Formula; Case; Functional; Shortest Ir–Ir bond length [Å]; d_max(Ir–Ir) [Å]; Length of the Ir-Ti bond to the adsorbed species [Å]
pristine Ir(111); "surface Ir atom (bonded to 9 Ir, and to Ti of the adsorbate; 0.1 Å above the adsorbate-free surface's top heavy atom) beside intact adsorbed TiBr4, adsorbed at a surface density of 0.98 × 10¹⁴ per cm²"; r2SCAN+rVV10; 2.66; 2.81; 2.35